At the PET-MAD-S 1.6 (machine-learned potential) level, TaVRu₂ in P4/mmm, No. 123 shows an elastic constant C44 of 47.14 GPa, a Poisson's ratio from the Hill-averaged bulk and shear moduli of 0.360, a polycrystalline longitudinal elastic wave velocity vl of 4.800 km s⁻¹, a polycrystalline transverse sound velocity of 2.247 km s⁻¹ and an elastic Debye temperature θD of 307.9 K.
At the SevenNet-l3i5+D3(BJ) (machine-learned potential) level, BiSbO₂Br₂ in Imma, No. 74 shows a G_VRH of 21.17 GPa, a Young's modulus (Voigt–Reuss–Hill average) of 53.32 GPa, a Γ-point frequency of the computational cell's topmost phonon branch of 517.4 cm^-1, an energy relative to the composition-weighted average of BiOBr and SbOBr in their P4/nmm forms of -23.61 meV atom⁻¹ and a Poisson's ratio from the Hill-averaged bulk and shear moduli of 0.259.
At the BLYP level, the (11-20) surface of InGa2AsSb2 in P3m1 (8.8 Å film) shows an ionization energy of 4.33 eV.
At the r2SCAN level, Nb substituting for W (3-fold site) in W2Ti2C3Si in P-3m1 (8.33% Nb) shows a unit-cell parameter a of 3.076 Å, a c-axis lattice parameter of 22.55 Å, an average distance from the dopant site to its 3 nearest neighbors of 2.179 Å and a relative change in volume per atom of 0.383 %.
At the r2SCAN+rVV10 level, a sheet of TaS2 in R-3m (5 layers) shows a density of states N(E) averaged over approximately EF ± 0.2 eV of 0.458 states/eV per atom.
According to r2SCAN+rVV10, the (100) surface of Pb2SnSe3 in I4/mmm (8.6 Å film) has an electron affinity of 3.68 eV.
Experimentally, NbN (phase not stated) has a work function of 3.92 eV. At the PBEsol level, a (101̄0) slab of delta′-NbN in P6₃/mmc, No. 194 (7.7 Å thick film) shows an electron work function of 3.67 eV.
According to LDA, a sheet of Al₃BN₄ has an ionization energy of 5.59 eV.
At the PBEsol level, ordered ZnSe₀.₅Te₀.₅ in P3m1, No. 156 shows an E_f of -0.50 eV/atom.
According to PBE, a (112̄0) slab of ordered SnS₀.₅Se₀.₅ in R3̄m, No. 166 (4.1 Å thick film) has an electron affinity of 3.59 eV.
According to PBEsol, a (0001) slab of alpha-quartz GeO₂ in P3₂21, No. 154 (9.5 Å thick film) has a specific surface energy of 0.67 J/m^2.
At the PBE level, a (0001) film of Ir₂Ni (approx. thickness: 13 Å, orientation: {111} (parent cubic basis), substitution: Ru for outermost Ir) shows an electron work function of 5.27 eV.
According to PBEsol, a (110) film of TaC (roughly 8 Å in thickness, outermost Ta sites occupied by Nb) has an average nearest-neighbor distance of 2.031 Å, a height difference Δz between the highest and lowest atoms of 6.861 Å and a separation between a replacement atom and the closest atom in the rest of the thin film of 2.003 Å.
According to PBE, NaCl-type CdTe (remark: doubtful) has a density of states N(E) averaged over approximately EF ± 0.4 eV of 0.346 states/eV per atom.
At the r2SCAN level, ordered PdSi₀.₂₅Ge₀.₇₅ in Pm, No. 6 (remark: doubtful: it includes the strain energy of another functional's geometry) shows an E_f of -0.44 eV/atom.
According to r2SCAN+rVV10, a sheet of LiBiCl₄ in C2/m, No. 12 (2L) has an electron affinity of 4.50 eV.